DFT results

- ZrLi$_2$N$_2$ (space group P$\bar{3}$m1), vacancy: N: r2SCAN, with the LDA for the positron, unrelaxed positron lifetime with N missing 166 ps